We ran PBEsol on Ba6SnO8 (Fm-3m) ((001)-plane biaxial strain: -1.5%) and found that its atomic volume is 20.3 Å3/atom.
We ran HSEsol on C16H4Br4N4 (P-1) (+2.4% biaxial strain in the (100) plane) and found that its effective mass of electrons is 3.37 m_0.